Within r2SCAN, tetragonal TaRh$_{2}$Cu (space group No. 123) is found to have a ΔH$_{f}$ of -0.49 eV atom⁻¹.
Within r2SCAN, tetragonal HgTh$_{2}$N$_{2}$ (space group No. 139) is found to have a ΔH$_{f}$ of -1.51 eV atom⁻¹.
monoclinic Sr$_{2}$Pd$_{6}$In (space group No. 12) was studied in r2SCAN, where its ΔH$_{f}$ equals -0.57 eV atom⁻¹.
Within r2SCAN+U, rhombohedral NiTi$_{3}$V$_{2}$(PO$_{4}$)$_{6}$ (space group No. 146) is found to have a ΔH$_{f}$ of -2.64 eV atom⁻¹.